Calculated properties

Compound & Space group & Functional & Remark & Maximum local magnetic moment [μ_B] \\
\hline
tetragonal Fe$_2$O$_3$Pr$_2$S$_2$ & I4/mmm & r2SCAN & 4f moments left out & 3.20 \\